DFT results

HSEsol gives ordered In0.25Al0.75Sb in P-43m, No. 215 a formation energy of -0.2 eV/atom.

DFT-r2SCAN predicts that Li6UPd12 in R-3 has a mass per unit volume of 9.12 g cm⁻³, an energy above the convex hull of competing phases of 37 meV/atom, a cohesion energy of 3.79 eV/atom and an electronic DOS g(EF) of 0.30 per eV per atom.

Boltzmann equation in r2SCAN, with Os's mass set to 101.1 gives FeSi-type OsSi in P213 (temperature: 300, grain: 20, mass of: Os, mass: 101.1) an orientationally averaged lattice thermal conductivity κ_lat with boundary scattering in 20 nm grains and the mass of one element changed (r²SCAN-BTE, T = 300 K) of 6.49 W/mK.

HSE06+D3 predicts that ScInSe3 in Cmc2_1, No. 36 has a formation energy of -1.3 eV/atom.

DFT-HSE06 gives orthorhombic inverse perovskite Sr3SiO a formation energy of -1.4 eV/atom.

DFT-r2SCAN gives a LiLaSe2(0001) slab in R-3m, No. 166 (remark: may be polar) a surface energy per unit area of 0.9 J/m².

DFT-r2SCAN gives ScNb3C4 in Cmmm, No. 65 a ratio of the second-largest to the largest principal plasma energy of 1, a planar-surface αs of 48 %, a luminous transmittance in daylight (10 nm film) of 37 %, a LSPR quality factor −ε′/ε″ (λ = 633 nm) of 0.00, a spectral reflectance at 633 nm of 34 % and a polarization contrast in reflectance at 633 nm of 5 points.

DFT-r2SCAN gives LaRh6Ge4 in P-6m2 a magnetization M of 0.0 Bohr magnetons per atom.